First-principles data

CuIn$_{2}$AsTe$_{2}$ (I$\bar{4}$m2); PBEsol; frequency of the lowest Γ-point optical mode (negative values denote imaginary frequencies) 41.15 cm⁻¹; mean phonon thermal conductivity κ$_{ph}$ at a temperature of 300 K 8.866 W/(m K); basal-plane (⊥ c) lattice thermal conductivity at T = 300 K 9.765 W/(m K); average lattice thermal conductivity of the isotopically pure crystal at 300 K 8.959 W/(m K)
ZrIn2Ga (I4/mmm); PBEsol; frequency of the lowest Γ-point optical mode (negative values denote imaginary frequencies) 88.14 cm⁻¹
Na$_{2}$TeBr$_{3}$Cl$_{3}$ (Cm); MACE-MPA-0 (machine-learned potential); frequency of the lowest Γ-point optical mode (negative values denote imaginary frequencies) -33.02 cm⁻¹
Pt$_{2}$CuZn (Pmmm); PBEsol; frequency of the lowest Γ-point optical mode (negative values denote imaginary frequencies) 83.54 cm⁻¹; EPC constant λ 0.168; conduction-electron mean free path at 300 K 24.52 nm
BaZrV$_{2}$O$_{8}$ (P$\bar{3}$m1); HISS+SOC; frequency of the lowest Γ-point optical mode (negative values denote imaginary frequencies) 15.71 cm⁻¹
Pd$_{4}$Au (Immm), +1.5% biaxial strain in the (010) plane; EAM (force field); frequency of the lowest Γ-point optical mode (negative values denote imaginary frequencies) 61.88 cm⁻¹
Ba$_{2}$OsInO$_{6}$ (Fm$\bar{3}$m); r2SCAN (remark: not the ground state); frequency of the lowest Γ-point optical mode (negative values denote imaginary frequencies) 61.99 cm⁻¹
Cd$_{2}$Hg$_{4}$Se$_{3}$S$_{3}$ (P1); PBEsol; frequency of the lowest Γ-point optical mode (negative values denote imaginary frequencies) 23.23 cm⁻¹